Simulation summary

1. In2Bi (P63/mmc), (11-20) surface: r2SCAN meta-GGA (remark: on (11−20), next to In) kinetic barrier to dissociation of surface-bound H2O with the r2SCAN meta-GGA 1.17 eV, DFT-r2SCAN reaction barrier for H2O dissociation starting from the free molecule and clean surface 0.98 eV, final-state energy for H2O dissociation onto adjacent sites (r2SCAN) 0.16 eV, ETS(H2O dissociation, r²SCAN) 0.983 eV